DFT results

Within r2SCAN+rVV10, tetragonal CO4SF2 (space group No. 113) is found to have a volume of 14 Å³/atom.
Within r2SCAN+U, orthorhombic W6Ti4O25 (space group No. 63) is found to have a volume of 17 Å³/atom.
monoclinic IrBa3O6 (space group No. 14) was studied in DFT-r2SCAN, where its volume equals 16 Å³/atom.
monoclinic ErCa3LiO5 (space group No. 5) was studied in DFT-r2SCAN, where its volume equals 13 Å³/atom.